Simulation summary

compound  symmetry  system  method  remark  result
PbSr2BaSb2O  I4mm  -  r2SCAN0+SOC  -  volume 30.9 Å³ per atom
Ni5Ta  P-62m  -  PET-OMat-S (machine-learned potential)  -  shear modulus (Hill average) 69.45 GPa; Young's modulus (Hill average) 187.9 GPa; elastic constant C11 306.0 GPa; elastic constant C12 194.8 GPa; elastic constant C13 136.8 GPa; elastic constant C33 364.4 GPa
BaTiAs2O8  C2/m  -  HSE06  -  calculated smallest direct gap 4.456 eV
Zn4As2IBr  I-4  -0.8% biaxial strain in the (100) plane  GLLB-SC  -  calculated smallest direct gap 2.214 eV
NiHfGe  Pnma  in the unit cell of TiNiGe  r²SCAN  -  density of states within about 0.4 eV of the Fermi level 0.314 states/eV per atom
TaNb3C2Sb2  P3m1  -  HSE06  -  calculated band gap 0.00 eV
B4P2AsSb  R3m  -  r²SCAN  -  volume 13.7 Å³ per atom
VBaF6  R-3m  -  MACE-MPA-0 (machine-learned potential)  doubtful: the cell is unstable against strain in DFT  elastic constant C44 15.74 GPa; Poisson's ratio (Hill average) 0.324; longitudinal speed of sound in a polycrystal 4.017 km/s; transverse speed of sound in a polycrystal 2.049 km/s; elastic Debye temperature 276.1 K
Hf2N2S  Immm  -  WC  -  calculated smallest direct gap 2.091 eV
F  R-3m  at p = 3 GPa  rVV10  -  lowest optical phonon at the zone centre (negative if imaginary) 62.58 cm⁻¹
Mg4Cd3S6Se  R3m  -  optPBE-vdW  -  calculated smallest direct gap 1.864 eV
Sr4Sb2O  I4mm  -1% [001] uniaxial strain  r²SCAN  -  energy relative to the unstrained cell 0.429 meV/atom; uniaxial stress, positive in tension -0.492 GPa